Calculated properties

amorphous oxide of In and Ga in the atomic ratio 2:1, In atom (bonded to 6 O; to 5 O without the defect; 3.57 Å from the defect) at an O vacancy with one H 2.8 Å away (charge -1; as H on metal; the missing O was bonded to 2 In and 2 Ga; the metals nearest to the vacant site are In at 1.8 Å, Ga at 1.9 Å, In at 2.2 Å, Ga at 2.5 Å and Ga at 3.6 Å) | HSE06 on r2SCAN geometries (remark: such values missed their lab check, which had only other elements; a learned potential made the glass; metals trap two of the electrons, and in HSE06 such forms are almost never as stable as charge +1; includes a lasting rearrangement of the glass) | quadrupole coupling C_Q of ¹¹⁵In -183 MHz